Task: estimate the PBEsol result for Ta2IrAl3 (No. 194).
Answer: c33 359.9 GPa, c44 120.9 GPa, Hill-averaged Poisson ratio 0.260, vL (polycrystal) 5.490 km/s, polycrystalline shear wave velocity 3.128 km/s and θD^el 418.7 K

Q: What does PBEsol give for chalcopyrite BeSnAs2 (I-42d)?
A: The c33 is 108.1 GPa, the c44 is 52.44 GPa, the Hill-averaged Poisson ratio is 0.238, the vL (polycrystal) is 4.856 km/s, the polycrystalline shear wave velocity is 2.849 km/s and the θD^el is 335.7 K.

Task: estimate the HSE06 result for RbBiIn2I6 (No. 146).
Answer: c33 11.19 GPa, c44 3.69 GPa, Hill-averaged Poisson ratio 0.408, vL (polycrystal) 1.690 km/s, polycrystalline shear wave velocity 0.666 km/s and θD^el 60.90 K

Q: What does PBEsol give for Ca2TiO4 (No. 139)?
A: The c33 is 283.9 GPa, the c44 is 81.41 GPa, the Hill-averaged Poisson ratio is 0.260, the vL (polycrystal) is 8.493 km/s, the polycrystalline shear wave velocity is 4.839 km/s and the θD^el is 694.7 K.

Q: What does PBEsol give for Cd3ZnSTe3 (P3m1)?
A: The c33 is 83.15 GPa, the c44 is 13.39 GPa, the Hill-averaged Poisson ratio is 0.344, the vL (polycrystal) is 3.464 km/s, the polycrystalline shear wave velocity is 1.690 km/s and the θD^el is 181.8 K.

Q: What does r2SCAN give for Sc2InN3 (P-3m1)?
A: The c33 is 401.3 GPa, the c44 is 107.2 GPa, the Hill-averaged Poisson ratio is 0.237, the vL (polycrystal) is 8.094 km/s, the polycrystalline shear wave velocity is 4.749 km/s and the θD^el is 687.1 K.

Q: What does HISS give for CsZnBiF6 (P312)?
A: The c33 is 25.66 GPa, the c44 is 8.87 GPa, the Hill-averaged Poisson ratio is 0.379, the vL (polycrystal) is 2.815 km/s, the polycrystalline shear wave velocity is 1.244 km/s and the θD^el is 151.2 K.

Task: estimate the PBEsol result for HfNbTiN3 (No. 149).
Answer: c33 626.5 GPa, c44 161.8 GPa, Hill-averaged Poisson ratio 0.254, vL (polycrystal) 7.400 km/s, polycrystalline shear wave velocity 4.251 km/s and θD^el 636.6 K

Q: What does PBEsol give for Y3RhAl3Sn2 (No. 189)?
A: The c33 is 168.8 GPa, the c44 is 84.62 GPa, the Hill-averaged Poisson ratio is 0.223, the vL (polycrystal) is 5.303 km/s, the polycrystalline shear wave velocity is 3.165 km/s and the θD^el is 376.7 K.

Q: What does PBEsol give for Ti4IrRh (P4/mmm)?
A: The c33 is 264.2 GPa, the c44 is 115.3 GPa, the Drude plasma energy ħω_p averaged over directions is 3.901 eV, the bare in-plane plasma frequency ωp,ab is 4.173 eV, the c-axis Drude plasma frequency is 3.291 eV and the product of resistivity and electron mean free path, averaged over directions is 15.10 10⁻¹⁶ Ω m².

Q: What does PBEsol give for ordered W0.5Mo0.5Si2C3 (No. 156)?
A: The c33 is 482.8 GPa, the c44 is 95.16 GPa, the Hill-averaged Poisson ratio is 0.260, the vL (polycrystal) is 8.336 km/s, the polycrystalline shear wave velocity is 4.748 km/s and the θD^el is 704.3 K.

Task: estimate the PBEsol result for Ti4C2PS (No. 187).
Answer: c33 377.9 GPa, c44 186.2 GPa, Hill-averaged Poisson ratio 0.214, vL (polycrystal) 9.007 km/s, polycrystalline shear wave velocity 5.434 km/s and θD^el 777.7 K

Task: estimate the PBEsol result for Ta2RhSi2 (No. 127).
Answer: c33 274.9 GPa, c44 140.7 GPa, Hill-averaged Poisson ratio 0.306, vL (polycrystal) 5.605 km/s, polycrystalline shear wave velocity 2.965 km/s and θD^el 403.5 K

Q: What does PBEsol give for Nb4C3N (P4/mmm)?
A: The c33 is 686.3 GPa, the c44 is 157.4 GPa, the Hill-averaged Poisson ratio is 0.246, the vL (polycrystal) is 8.549 km/s, the polycrystalline shear wave velocity is 4.963 km/s and the θD^el is 739.8 K.

Task: estimate the PBEsol result for Zr5AlC2 (P-6m2).
Answer: c33 215.9 GPa, c44 65.55 GPa, Hill-averaged Poisson ratio 0.244, vL (polycrystal) 6.202 km/s, polycrystalline shear wave velocity 3.607 km/s and θD^el 458.3 K

Task: estimate the vdW-DF2 result for WSnS2Se2 (No. 164).
Answer: c33 35.36 GPa, c44 10.20 GPa and Hill-averaged Poisson ratio 0.267